Relaxed structures from a DFT study of C on Si's site at the C core of the Frank partial of vacancy type in SiC (P63mc)

They can include metastable forms and reference structures, such as a clean host or a free molecule. Learned potentials proposed many of the starting structures, and made any amorphous part.

The defect in the dipole's cell (C361Si359, charge +1, net moment 1 μB), relaxed in r2SCAN:
720
Lattice="15.9459 -19.0004 0.0069 16.0182 19.0004 0.1043 0 0 12.3107" pbc="T T T"
C 15.935 -9.072 0.033
Si 19.475 -8.439 0.048
Si 10.654 -5.562 0.023
C 19.481 -6.55 0.073
C 14.193 -6.481 0.055
Si 15.981 -5.928 0.072
Si 21.236 -5.869 0.075
C 16.025 -4.056 0.109
C 21.251 -4.002 0.095
C 10.69 -3.685 0.077
Si 17.791 -3.438 0.112
Si 12.529 -3.316 0.114
Si 10.773 3.764 0.132
Si 21.252 3.99 0.145
Si 16.04 4.061 0.148
C 10.697 5.606 0.097
Si 7.125 5.726 0.054
C 16.014 5.933 0.118
C 21.278 5.851 0.106
Si 12.471 6.383 0.108
Si 17.776 6.573 0.112
C 7.133 7.636 0.057
C 12.472 8.256 0.089
C 17.77 8.465 0.089
Si 10.663 8.682 0.078
Si 15.995 9.082 0.088
C 17.865 -1.563 0.151
C 12.633 -1.476 0.2
Si 16.126 -0.933 0.163
Si 21.357 -0.915 0.151
C 16.117 0.933 0.191
C 10.9 0.97 0.221
Si 14.387 1.559 0.201
Si 19.539 1.551 0.221
C 14.297 3.416 0.154
C 19.494 3.422 0.153
Si 10.908 -0.843 0.279
C 21.275 0.915 0.303
Si 6.408 0.249 1.257
C 25.259 0.46 1.346
C 7.989 -3.332 1.431
C 2.631 -2.9 1.448
Si 4.459 -2.307 1.43
C 4.525 -0.358 1.363
Si 0.794 0.324 1.429
C 16.789 -16.754 1.47
C 18.622 -14.204 1.518
C 13.235 -14.036 1.501
Si 15.033 -13.487 1.513
Si 20.409 -13.525 1.542
C 15.043 -11.568 1.543
C 9.732 -11.095 1.521
Si 13.286 -10.819 1.538
C 7.945 -8.385 1.505
Si 11.513 -8.142 1.542
C 6.16 -5.68 1.483
Si 7.963 -5.236 1.472
Si 24.227 -1.104 1.539
C 30.897 -0.305 1.539
Si 27.187 0.532 1.479
C 6.38 2.262 1.475
Si 2.67 2.875 1.47
C 20.403 -11.597 1.568
Si 18.609 -10.999 1.56
C 18.599 -9.099 1.581
C 13.265 -8.925 1.558
C 23.927 -8.756 1.595
Si 16.83 -8.457 1.579
Si 22.12 -8.312 1.593
C 16.843 -6.567 1.607
C 22.118 -6.443 1.61
C 11.514 -6.255 1.562
Si 18.61 -5.939 1.615
Si 13.335 -5.825 1.595
Si 23.865 -5.714 1.599
C 18.643 -4.065 1.644
C 13.386 -3.971 1.641
C 23.843 -3.893 1.597
Si 20.395 -3.406 1.642
Si 9.806 -3.037 1.637
Si 25.496 -2.978 1.591
C 29.11 -2.932 1.566
C 27.367 2.522 1.563
Si 29.189 3.027 1.576
Si 8.083 3.205 1.585
Si 23.88 3.801 1.577
C 8.064 5.143 1.571
C 23.935 5.648 1.589
Si 25.756 6.005 1.603
Si 9.786 6.088 1.629
Si 20.418 6.509 1.642
C 9.801 7.972 1.616
Si 7.987 8.366 1.593
C 15.126 8.425 1.63
C 20.419 8.391 1.622
Si 23.995 8.724 1.611
Si 13.333 8.945 1.626
Si 18.657 9.077 1.623
C 13.32 10.843 1.604
C 18.642 10.976 1.605
Si 11.511 11.299 1.597
Si 22.2 11.411 1.605
Si 16.859 11.635 1.603
C 11.496 13.213 1.587
C 16.842 13.557 1.582
Si 13.217 14.089 1.579
Si 18.638 14.173 1.579
Si 14.973 16.756 1.555
Si 15.174 -3.413 1.652
C 15.255 -1.545 1.695
C 20.486 -1.545 1.683
Si 13.526 -0.909 1.725
Si 18.728 -0.937 1.693
C 13.506 0.935 1.721
C 18.691 0.928 1.749
Si 16.956 1.564 1.726
C 11.679 3.342 1.693
C 16.897 3.44 1.69
C 22.094 3.359 1.688
Si 13.42 4 1.688
Si 18.645 4.057 1.687
C 13.376 5.846 1.654
C 18.643 5.932 1.655
Si 15.132 6.541 1.653
C 9.871 -1.195 1.85
Si 11.766 1.538 1.773
Si 22.168 1.514 1.881
C 8.7 -0.304 2.317
C 7.259 -0.657 2.685
Si 24.48 1.275 2.832
Si 7.137 -2.578 2.933
Si 3.574 0.301 2.925
C 14.044 -16.691 3.005
Si 15.876 -16.098 3.014
C 15.917 -14.173 3.047
Si 12.384 -13.296 3.045
Si 8.846 -7.852 3.046
C 8.83 -5.952 3.029
Si 5.296 -4.97 3.015
C 5.317 -3.039 2.981
C 1.725 -0.326 2.958
C 28.061 -0.269 3.04
C 3.599 2.233 2.997
Si 5.417 2.902 3.022
Si 17.715 -13.557 3.06
C 17.719 -11.639 3.091
C 12.385 -11.381 3.073
Si 15.943 -10.969 3.087
Si 21.272 -10.899 3.112
Si 10.639 -10.567 3.063
C 15.935 -9.072 3.11
C 21.257 -9.008 3.126
C 10.601 -8.673 3.076
Si 14.177 -8.362 3.104
Si 19.476 -8.44 3.126
Si 24.799 -8.045 3.135
C 14.192 -6.482 3.131
C 24.799 -6.174 3.136
Si 15.979 -5.928 3.148
Si 10.658 -5.577 3.108
Si 26.521 -5.269 3.132
Si 22.99 -3.319 3.135
C 26.493 -3.338 3.127
Si 28.158 -2.333 3.1
C 23.153 -1.422 3.11
Si 29.963 0.356 3.074
C 24.7 3.094 3.094
Si 26.546 3.326 3.112
C 5.394 4.859 3.068
C 26.603 5.249 3.137
Si 7.136 5.708 3.111
Si 23.077 6.33 3.14
C 7.138 7.624 3.119
C 23.078 8.205 3.148
C 10.664 10.56 3.137
C 21.302 10.844 3.146
C 15.975 10.982 3.145
Si 14.175 11.554 3.139
Si 19.533 11.579 3.143
C 14.147 13.495 3.121
C 19.517 13.495 3.123
Si 15.928 14.188 3.118
C 15.904 16.117 3.097
Si 17.727 16.749 3.088
C 19.481 -6.551 3.15
Si 21.236 -5.869 3.152
C 16.024 -4.055 3.184
C 21.251 -4.002 3.172
C 10.704 -3.712 3.166
Si 17.79 -3.438 3.188
Si 12.543 -3.336 3.191
C 17.862 -1.563 3.225
Si 16.121 -0.934 3.235
Si 21.356 -0.915 3.228
C 8.997 2.853 3.174
C 14.292 3.412 3.228
C 19.494 3.421 3.23
Si 10.735 3.758 3.222
Si 21.252 3.99 3.223
Si 16.035 4.058 3.224
C 10.693 5.609 3.182
C 16.012 5.931 3.195
C 21.278 5.851 3.183
Si 12.464 6.381 3.189
Si 17.774 6.572 3.19
C 12.471 8.255 3.168
C 17.77 8.464 3.167
Si 10.662 8.68 3.155
Si 21.322 8.954 3.157
Si 15.995 9.08 3.166
C 12.674 -1.508 3.267
Si 10.965 -0.872 3.335
C 11.021 0.916 3.341
C 16.101 0.932 3.255
Si 14.362 1.553 3.263
Si 19.539 1.551 3.296
C 21.274 0.915 3.38
Si 9.21 1.026 3.475
Si 6.331 0.202 4.33
C 4.486 -0.371 4.438
C 25.258 0.46 4.424
C 16.788 -16.754 4.547
C 7.99 -3.333 4.506
C 2.62 -2.908 4.528
Si 4.444 -2.323 4.507
Si 0.792 0.323 4.506
Si 2.669 2.876 4.545
C 18.624 -14.203 4.593
C 13.235 -14.036 4.579
Si 15.033 -13.487 4.591
Si 20.412 -13.523 4.616
C 15.044 -11.569 4.621
C 20.406 -11.595 4.644
C 9.733 -11.095 4.599
Si 18.61 -10.999 4.636
Si 13.287 -10.82 4.616
C 13.266 -8.926 4.636
C 7.945 -8.387 4.585
Si 11.514 -8.146 4.623
C 11.518 -6.263 4.645
C 6.16 -5.682 4.561
Si 7.966 -5.237 4.553
C 29.11 -2.933 4.644
Si 24.227 -1.105 4.616
C 30.896 -0.306 4.616
Si 27.187 0.532 4.557
C 6.353 2.271 4.552
C 27.367 2.522 4.64
Si 14.971 16.755 4.633
C 18.599 -9.099 4.658
C 23.924 -8.756 4.67
Si 16.83 -8.457 4.656
Si 22.119 -8.311 4.67
C 16.842 -6.566 4.684
C 22.117 -6.442 4.687
Si 18.609 -5.939 4.692
Si 13.337 -5.83 4.676
Si 23.865 -5.714 4.676
C 18.642 -4.064 4.72
C 13.392 -3.979 4.724
C 23.843 -3.894 4.675
Si 15.178 -3.417 4.731
Si 20.394 -3.406 4.719
Si 9.808 -3.016 4.706
Si 25.496 -2.978 4.669
Si 29.189 3.027 4.653
Si 8.036 3.3 4.689
Si 23.88 3.801 4.654
C 8.037 5.206 4.678
C 23.935 5.648 4.667
C 13.374 5.843 4.731
C 18.643 5.931 4.733
Si 25.756 6.005 4.681
Si 9.781 6.1 4.712
Si 15.13 6.539 4.73
Si 20.418 6.508 4.72
C 9.801 7.979 4.696
Si 7.985 8.365 4.668
C 15.126 8.424 4.708
C 20.419 8.39 4.701
Si 23.995 8.723 4.69
Si 13.333 8.945 4.703
Si 18.657 9.076 4.703
C 13.32 10.842 4.682
C 18.64 10.973 4.686
Si 11.511 11.299 4.674
Si 22.2 11.409 4.684
Si 16.857 11.633 4.681
C 11.495 13.213 4.664
C 16.837 13.554 4.662
Si 13.217 14.089 4.657
Si 18.633 14.167 4.657
C 15.268 -1.551 4.775
C 20.485 -1.545 4.76
Si 13.542 -0.915 4.803
Si 18.726 -0.938 4.769
C 13.555 0.928 4.819
C 18.687 0.927 4.821
Si 16.95 1.562 4.797
C 11.679 3.322 4.766
C 16.896 3.438 4.765
C 22.094 3.359 4.766
Si 13.413 3.994 4.763
Si 18.644 4.055 4.764
C 9.941 -1.18 4.908
Si 11.818 1.509 4.861
Si 22.167 1.513 4.958
C 8.76 -0.084 5.161
C 7.29 -0.568 5.714
Si 24.48 1.275 5.91
Si 7.173 -2.521 5.997
C 1.719 -0.327 6.038
Si 3.562 0.3 6.006
C 14.044 -16.691 6.083
Si 15.876 -16.098 6.092
C 15.917 -14.173 6.124
Si 17.716 -13.557 6.137
Si 12.384 -13.295 6.123
Si 10.639 -10.566 6.142
Si 8.847 -7.85 6.125
C 8.831 -5.95 6.108
Si 5.309 -4.954 6.091
C 5.341 -3.009 6.055
C 28.061 -0.269 6.119
C 3.59 2.233 6.077
Si 5.404 2.904 6.098
C 5.388 4.866 6.149
C 17.72 -11.638 6.169
C 12.385 -11.381 6.151
Si 15.944 -10.968 6.165
Si 21.265 -10.887 6.192
C 15.936 -9.072 6.188
C 21.252 -9 6.204
C 10.601 -8.673 6.155
Si 14.178 -8.363 6.183
Si 19.473 -8.436 6.203
Si 24.798 -8.045 6.213
C 14.193 -6.483 6.213
C 19.479 -6.548 6.228
C 24.799 -6.174 6.214
Si 15.98 -5.929 6.227
Si 21.235 -5.868 6.229
Si 10.658 -5.57 6.185
Si 26.52 -5.269 6.21
C 21.25 -4.002 6.249
C 10.703 -3.703 6.24
Si 22.99 -3.318 6.213
C 26.493 -3.339 6.205
Si 28.158 -2.333 6.178
C 23.152 -1.422 6.187
Si 29.963 0.356 6.153
C 24.7 3.093 6.172
Si 26.546 3.326 6.19
C 26.604 5.249 6.215
Si 7.118 5.746 6.202
Si 23.077 6.33 6.218
C 7.129 7.65 6.207
C 23.078 8.205 6.227
C 12.471 8.256 6.245
C 17.77 8.463 6.246
Si 10.663 8.684 6.233
Si 21.322 8.955 6.236
Si 15.995 9.08 6.243
C 10.664 10.562 6.215
C 21.303 10.845 6.226
C 15.974 10.982 6.224
Si 14.175 11.554 6.217
Si 19.537 11.584 6.221
C 14.146 13.495 6.199
C 19.526 13.504 6.2
Si 15.927 14.188 6.197
C 15.901 16.117 6.176
Si 17.723 16.748 6.168
C 16.026 -4.057 6.264
Si 17.792 -3.438 6.267
Si 12.545 -3.334 6.268
C 17.868 -1.565 6.305
C 12.687 -1.507 6.348
Si 16.129 -0.935 6.315
Si 21.355 -0.915 6.305
C 16.122 0.93 6.339
Si 14.391 1.553 6.345
C 8.993 2.868 6.254
C 14.296 3.412 6.305
C 19.493 3.421 6.307
Si 10.738 3.754 6.292
Si 21.251 3.989 6.3
Si 16.037 4.059 6.3
C 10.693 5.608 6.258
C 16.014 5.931 6.273
C 21.278 5.851 6.261
Si 12.464 6.381 6.265
Si 17.775 6.572 6.268
Si 10.979 -0.867 6.406
C 11.043 0.922 6.434
Si 19.536 1.55 6.372
C 21.272 0.915 6.456
Si 9.228 1.037 6.556
Si 6.352 0.235 7.403
C 4.498 -0.358 7.511
C 25.259 0.459 7.501
C 16.786 -16.754 7.626
C 6.164 -5.673 7.638
Si 7.967 -5.222 7.628
C 7.995 -3.311 7.58
C 2.627 -2.902 7.604
Si 4.454 -2.309 7.582
Si 0.792 0.324 7.586
Si 27.187 0.532 7.635
C 6.354 2.287 7.63
Si 2.665 2.876 7.624
C 18.622 -14.203 7.673
C 13.236 -14.036 7.657
Si 15.034 -13.487 7.668
Si 20.408 -13.519 7.695
C 15.044 -11.568 7.698
C 20.404 -11.591 7.724
C 9.732 -11.095 7.677
Si 18.609 -10.997 7.715
Si 13.287 -10.819 7.694
C 18.598 -9.098 7.736
C 13.265 -8.924 7.715
Si 16.829 -8.456 7.734
C 7.946 -8.383 7.663
Si 22.118 -8.309 7.748
Si 11.513 -8.14 7.702
C 11.515 -6.253 7.726
Si 25.496 -2.978 7.746
C 29.11 -2.933 7.722
Si 24.226 -1.104 7.694
C 30.896 -0.306 7.696
C 27.368 2.522 7.718
Si 29.19 3.027 7.731
Si 23.879 3.801 7.732
C 23.935 5.648 7.745
C 11.495 13.214 7.742
C 16.841 13.557 7.739
Si 13.217 14.089 7.735
Si 18.637 14.173 7.734
Si 14.972 16.755 7.712
C 23.924 -8.752 7.752
C 16.842 -6.566 7.763
C 22.117 -6.441 7.765
Si 18.609 -5.938 7.771
Si 13.337 -5.826 7.755
Si 23.864 -5.714 7.754
C 18.643 -4.064 7.8
C 13.391 -3.975 7.805
C 23.843 -3.893 7.752
Si 15.179 -3.416 7.81
Si 20.395 -3.406 7.798
Si 9.811 -3.003 7.782
C 20.486 -1.545 7.839
Si 18.728 -0.938 7.849
Si 8.035 3.323 7.755
C 11.689 3.331 7.841
C 16.898 3.439 7.843
C 22.094 3.359 7.843
Si 13.421 3.999 7.838
Si 18.646 4.056 7.841
C 8.031 5.223 7.756
C 13.378 5.846 7.808
C 18.644 5.932 7.81
Si 25.756 6.005 7.758
Si 9.781 6.104 7.786
Si 15.133 6.541 7.807
Si 20.418 6.509 7.798
C 9.8 7.983 7.774
Si 7.983 8.371 7.752
C 15.126 8.425 7.786
C 20.419 8.391 7.779
Si 23.996 8.725 7.768
Si 13.333 8.946 7.78
Si 18.658 9.078 7.78
C 13.32 10.843 7.76
C 18.642 10.977 7.763
Si 11.511 11.3 7.753
Si 22.202 11.415 7.761
Si 16.859 11.635 7.758
C 15.273 -1.551 7.856
Si 13.55 -0.911 7.881
C 13.576 0.931 7.898
C 18.693 0.927 7.903
Si 11.849 1.52 7.929
Si 16.959 1.562 7.879
C 9.943 -1.167 7.983
Si 22.166 1.513 8.035
C 8.768 -0.071 8.233
C 7.289 -0.545 8.803
Si 24.48 1.275 8.987
C 5.346 -3.001 9.131
Si 7.174 -2.504 9.072
C 1.73 -0.324 9.118
Si 3.578 0.305 9.085
C 14.044 -16.691 9.161
Si 15.876 -16.097 9.171
C 15.917 -14.172 9.203
Si 17.715 -13.557 9.216
Si 12.384 -13.295 9.201
C 17.719 -11.638 9.247
C 12.385 -11.38 9.228
Si 15.943 -10.968 9.243
Si 10.638 -10.565 9.219
C 10.6 -8.671 9.232
Si 8.847 -7.843 9.202
C 8.831 -5.937 9.185
Si 5.312 -4.946 9.168
C 28.062 -0.269 9.197
Si 29.963 0.357 9.231
C 3.593 2.236 9.156
Si 5.402 2.914 9.172
C 24.699 3.093 9.249
C 5.387 4.869 9.228
Si 17.731 16.751 9.246
Si 21.266 -10.89 9.273
C 15.935 -9.071 9.266
C 21.254 -9.002 9.282
Si 14.177 -8.361 9.261
Si 19.474 -8.437 9.281
Si 24.798 -8.043 9.292
C 14.192 -6.48 9.292
C 19.48 -6.549 9.306
C 24.799 -6.173 9.292
Si 15.98 -5.928 9.306
Si 21.235 -5.868 9.307
Si 10.656 -5.555 9.266
Si 26.52 -5.268 9.288
C 16.025 -4.056 9.344
C 21.251 -4.002 9.328
C 10.698 -3.676 9.326
Si 17.792 -3.438 9.346
Si 12.543 -3.324 9.347
Si 22.99 -3.319 9.291
C 26.492 -3.338 9.283
Si 28.158 -2.332 9.256
C 23.153 -1.422 9.265
C 9.005 2.897 9.311
Si 26.545 3.326 9.267
C 26.603 5.249 9.292
C 10.698 5.616 9.334
Si 7.12 5.739 9.288
C 21.278 5.851 9.339
Si 23.077 6.331 9.295
Si 12.468 6.385 9.341
Si 17.776 6.574 9.345
C 7.132 7.644 9.293
C 23.078 8.206 9.304
C 12.472 8.258 9.323
C 17.771 8.465 9.323
Si 10.663 8.684 9.311
Si 21.323 8.958 9.313
Si 15.996 9.082 9.321
C 10.663 10.563 9.294
C 21.305 10.85 9.303
C 15.976 10.984 9.301
Si 14.176 11.556 9.295
Si 19.539 11.588 9.298
C 14.148 13.496 9.277
C 19.529 13.509 9.278
Si 15.93 14.19 9.274
C 15.906 16.119 9.254
C 17.867 -1.564 9.386
C 12.683 -1.496 9.427
Si 16.128 -0.935 9.397
Si 21.357 -0.915 9.384
C 16.125 0.93 9.423
Si 14.398 1.556 9.425
C 14.302 3.413 9.383
C 19.494 3.421 9.386
Si 10.749 3.77 9.362
Si 21.251 3.99 9.378
Si 16.042 4.061 9.378
C 16.016 5.933 9.35
Si 10.979 -0.849 9.484
C 11.068 0.939 9.492
C 21.274 0.915 9.535
Si 19.539 1.551 9.453
Si 9.269 1.094 9.577
Si 6.377 0.265 10.492
C 4.524 -0.353 10.595
C 25.259 0.459 10.579
C 16.789 -16.753 10.705
C 13.235 -14.036 10.734
Si 15.033 -13.487 10.746
C 7.945 -8.382 10.738
C 6.167 -5.666 10.715
Si 7.969 -5.213 10.708
C 7.991 -3.292 10.66
C 2.636 -2.897 10.683
Si 4.465 -2.301 10.66
Si 0.797 0.324 10.664
Si 27.187 0.532 10.712
C 6.355 2.294 10.699
Si 2.669 2.876 10.704
C 18.622 -14.203 10.752
Si 20.408 -13.522 10.776
C 15.043 -11.568 10.776
C 20.404 -11.595 10.803
C 9.732 -11.095 10.754
Si 18.608 -10.998 10.793
Si 13.286 -10.819 10.771
C 18.599 -9.099 10.814
C 13.265 -8.924 10.792
C 23.925 -8.754 10.83
Si 16.83 -8.456 10.812
Si 22.119 -8.31 10.826
Si 11.513 -8.14 10.777
C 16.843 -6.566 10.84
C 22.117 -6.442 10.843
C 11.515 -6.253 10.799
Si 18.61 -5.939 10.849
Si 13.335 -5.822 10.833
Si 23.865 -5.713 10.832
C 23.843 -3.893 10.83
Si 25.496 -2.978 10.824
C 29.111 -2.932 10.799
Si 24.227 -1.104 10.772
C 30.899 -0.305 10.773
C 27.367 2.522 10.796
Si 29.189 3.027 10.809
Si 8.035 3.29 10.821
Si 23.88 3.801 10.81
C 8.043 5.193 10.846
C 23.935 5.648 10.822
Si 25.756 6.005 10.836
Si 7.984 8.37 10.832
Si 23.996 8.726 10.844
C 13.321 10.844 10.837
C 18.643 10.98 10.841
Si 11.511 11.3 10.831
Si 22.204 11.419 10.839
Si 16.86 11.637 10.836
C 11.496 13.214 10.82
C 16.844 13.559 10.817
Si 13.217 14.09 10.813
Si 18.642 14.177 10.812
Si 14.973 16.756 10.789
C 18.643 -4.065 10.878
C 13.387 -3.966 10.884
Si 15.177 -3.415 10.889
Si 20.395 -3.406 10.876
Si 9.794 -2.96 10.866
C 15.262 -1.549 10.938
C 20.487 -1.545 10.917
Si 18.729 -0.938 10.928
C 11.699 3.331 10.915
C 16.898 3.44 10.923
C 22.094 3.359 10.921
Si 13.433 4.003 10.916
Si 18.646 4.057 10.92
C 13.38 5.848 10.885
C 18.644 5.932 10.888
Si 9.784 6.1 10.864
Si 15.135 6.543 10.885
Si 20.419 6.509 10.875
C 9.8 7.979 10.852
C 15.127 8.426 10.863
C 20.419 8.392 10.855
Si 13.334 8.947 10.858
Si 18.658 9.08 10.858
Si 13.535 -0.913 10.967
C 13.574 0.928 10.985
C 18.693 0.927 10.983
Si 11.864 1.528 10.981
Si 16.959 1.564 10.962
C 9.919 -1.093 11.074
Si 22.167 1.514 11.114
C 8.837 0.121 11.416
C 7.36 -0.425 11.926
Si 24.48 1.275 12.065
C 14.044 -16.691 12.239
Si 15.876 -16.097 12.248
Si 5.321 -4.94 12.247
C 5.365 -2.979 12.212
Si 7.205 -2.477 12.166
C 1.733 -0.324 12.194
Si 3.586 0.303 12.166
C 9.513 1.255 12.22
C 3.6 2.234 12.235
C 15.916 -14.172 12.28
Si 17.714 -13.557 12.294
Si 12.384 -13.295 12.278
C 17.718 -11.638 12.325
C 12.385 -11.38 12.306
Si 15.943 -10.968 12.321
Si 21.268 -10.893 12.35
Si 10.638 -10.566 12.296
C 10.6 -8.672 12.308
Si 14.178 -8.362 12.337
Si 8.847 -7.848 12.278
C 8.829 -5.945 12.259
Si 28.158 -2.332 12.333
C 23.153 -1.422 12.343
C 28.062 -0.269 12.274
Si 29.963 0.357 12.308
C 9.085 2.684 12.333
Si 5.413 2.903 12.257
C 24.7 3.094 12.327
Si 26.546 3.326 12.345
C 5.39 4.86 12.308
C 15.906 16.119 12.331
Si 17.731 16.752 12.323
C 21.255 -9.005 12.36
Si 24.799 -8.044 12.37
C 24.8 -6.173 12.37
Si 26.521 -5.268 12.366
Si 22.99 -3.319 12.369
C 26.493 -3.338 12.36
C 26.603 5.249 12.37
Si 23.077 6.331 12.373
C 23.078 8.206 12.381
Si 21.323 8.956 12.39
C 10.664 10.561 12.371
C 21.305 10.848 12.378
C 15.976 10.984 12.378
Si 14.176 11.555 12.373
Si 19.541 11.59 12.376
C 14.148 13.496 12.354
C 19.535 13.515 12.356
Si 15.929 14.19 12.351
